ScZrPSe [R3m] / HSE06 / electronic DOS in a window of about ±0.2 eV centered on the Fermi energy 0.201 states/eV per atom / average electron speed at the Fermi level 3.767 10⁵ m/s
NiCo$_{2}$Al$_{3}$ [P4/mmm] / r²SCAN / electronic DOS in a window of about ±0.2 eV centered on the Fermi energy 0.558 states/eV per atom
IrRu [Pm$\bar{3}$m] / HSE06 / electronic DOS in a window of about ±0.2 eV centered on the Fermi energy 0.757 states/eV per atom / spin polarization around the Fermi energy -19.50 % / largest on-site spin moment 1.886 Bohr magnetons
ScAuCu [Cmcm] / N12 / electronic DOS in a window of about ±0.2 eV centered on the Fermi energy 0.589 states/eV per atom
MAX-phase Ti$_{2}$AlN, under uniaxial strain of -1% in the [1$\bar{1}$00] direction / HISS / electronic DOS in a window of about ±0.2 eV centered on the Fermi energy 0.335 states/eV per atom / strain-induced change in total energy 1.389 meV per atom / σ (uniaxial, tension positive) -3.513 GPa
LaFeGe [I4$_{1}$md] / optB86b-vdW (remark: not the ground state) / electronic DOS in a window of about ±0.2 eV centered on the Fermi energy 1.449 states/eV per atom / spin polarization around the Fermi energy -53.08 % / largest on-site spin moment 2.110 Bohr magnetons
Zn$_{2}$SnPbSb$_{4}$ [I$\bar{4}$] / r2SCAN+SOC / electronic DOS in a window of about ±0.2 eV centered on the Fermi energy 0.057 states/eV per atom
Rh$_{2}$GeSb [Pmc2$_{1}$] / vdW-DF-cx / electronic DOS in a window of about ±0.2 eV centered on the Fermi energy 0.191 states/eV per atom
MnPt$_{8}$ [I4/mmm] / r2SCAN+rVV10 / electronic DOS in a window of about ±0.2 eV centered on the Fermi energy 0.930 states/eV per atom / spin polarization around the Fermi energy 15.66 % / largest on-site spin moment 4.098 Bohr magnetons
MnIr$_{2}$ [Cmmm], under uniaxial strain of +3.6% in the [010] direction / BEEF-vdW / electronic DOS in a window of about ±0.2 eV centered on the Fermi energy 1.016 states/eV per atom / spin polarization around the Fermi energy 54.88 % / largest on-site spin moment 2.978 Bohr magnetons / strain-induced change in total energy 15.76 meV per atom / σ (uniaxial, tension positive) 10.06 GPa
Re$_{2}$CoGa [F$\bar{4}$3m] / r²SCAN / electronic DOS in a window of about ±0.2 eV centered on the Fermi energy 0.223 states/eV per atom / average electron speed at the Fermi level 3.728 10⁵ m/s / spin polarization around the Fermi energy 37.32 % / largest on-site spin moment 1.652 Bohr magnetons
Zr$_{2}$B [R3m] / rev-vdW-DF2 / electronic DOS in a window of about ±0.2 eV centered on the Fermi energy 0.812 states/eV per atom
Y$_{3}$Ru$_{2}$In [P4/mmm] / r²SCAN / electronic DOS in a window of about ±0.2 eV centered on the Fermi energy 0.470 states/eV per atom / directionally averaged bare plasma frequency 5.172 eV / intraband plasma energy for polarisation parallel to the basal plane 5.239 eV / c-axis Drude plasma frequency 5.035 eV / bulk resistivity × MFP, directional mean 12.52 10⁻¹⁶ Ω m² / ρλ perpendicular to the c-axis 12.20 10⁻¹⁶ Ω m²
VWN [Imma] / BEEF-vdW / electronic DOS in a window of about ±0.2 eV centered on the Fermi energy 0.491 states/eV per atom
Ti$_{3}$W [Amm2] / r²SCAN / electronic DOS in a window of about ±0.2 eV centered on the Fermi energy 1.424 states/eV per atom / average electron speed at the Fermi level 2.554 10⁵ m/s / directionally averaged bare plasma frequency 4.445 eV / bulk resistivity × MFP, directional mean 8.396 10⁻¹⁶ Ω m²
Ag3In [P63/mmc], on the lattice of Pd3In / LDA / electronic DOS in a window of about ±0.2 eV centered on the Fermi energy 0.272 states/eV per atom